Computed values

layered hexagonal (held flat) AlN with Y on 8.33% of the cation sites, clamped to the wurtzite phase's (0001) plane at +2% biaxial strain, one quasi-random Al44Y4N48 cell / HSE06 on r2SCAN+rVV10 geometries (remark: not checked against measurements) / film energy relative to the wurtzite-type film 266.0 meV per formula unit
layered hexagonal phase of AlN containing zinc at 16.7% and hafnium at 16.7% of the cation sites, constrained to stay flat, lattice-matched in plane to wurtzite (0001), biaxially strained by +2%, one SQS supercell (Al$_{32}$Zn$_{8}$Hf$_{8}$N$_{48}$) / DFT-r2SCAN (remark: not checked against measurements) / film energy relative to the wurtzite-type film 206.4 meV per formula unit